Calculated properties

Ba₈Cu₃Nb₅O₂₄ in Amm2, no. 38
functional: r2SCAN meta-GGA
G: 65 GPa
Young's modulus (Y): 165 GPa

TaWO₄ in I4₁md, no. 109
functional: r2SCAN meta-GGA
G: 116 GPa
Young's modulus (Y): 308 GPa

Ca₃Be₂Si₃ in Cmcm, no. 63
functional: DFT (PBEsol)
G: 46.5 GPa
Young's modulus (Y): 111 GPa

Ti₆CO₂ in P3̄1m, no. 162
functional: r2SCAN meta-GGA
G: 80 GPa
Young's modulus (Y): 212 GPa

Sr₃As₄O₁₂Br₂ in P3̄, no. 147
functional: r²SCAN+rVV10
G: 28 GPa
Young's modulus (Y): 71 GPa

Mn2GaGe in I4mm
functional: r2SCAN meta-GGA
G: 58 GPa
Young's modulus (Y): 132 GPa

Cd₂MnO₄ in I4/mmm, no. 139
functional: r2SCAN meta-GGA
G: 71.7 GPa
Young's modulus (Y): 190 GPa

La₄Cu₃In₅ in P6̄m2, no. 187
functional: DFT (PBEsol)
G: 29 GPa
Young's modulus (Y): 74 GPa

La₂Mo₂O₉ in P1, no. 1
functional: r2SCAN meta-GGA
G: 36 GPa
Young's modulus (Y): 94 GPa

Pb4Fe3ScO4(BO3)4 in P-1
functional: r²SCAN+U+rVV10
G: 37 GPa
Young's modulus (Y): 97 GPa

orthorhombic B₆S
functional: r²SCAN+rVV10
G: 150 GPa
Young's modulus (Y): 342 GPa

orthorhombic YFeO₃
functional: r2SCAN meta-GGA
G: 88 GPa
Young's modulus (Y): 229 GPa

VOF in P1, no. 1
functional: r²SCAN+U
G: 80 GPa
Young's modulus (Y): 207 GPa

VCrGaN in P6₃mc, no. 186
functional: r2SCAN meta-GGA
G: 113 GPa
Young's modulus (Y): 273 GPa

BiMg₂Fe₃O₉ in P6₃22, no. 182
functional: r²SCAN+U
G: 73 GPa
Young's modulus (Y): 191 GPa

Sc₄MgFe₂Ni in I4/mmm, no. 139
functional: r2SCAN meta-GGA
G: 49 GPa
Young's modulus (Y): 121 GPa